Os on Cu's site at the 1/2⟨110⟩ 60° dislocation in Cu [Fm-3m] (Burgers vector 1/2⟨110⟩, line along ⟨110⟩, glide plane (111), one defect per 7.6 Å of line) was studied in DFT-PBEsol, where its distance from Os to its nearest atom (in the bulk) equals 2.54 Å and its Löwdin charge of Os (in the bulk) equals -0.59 e.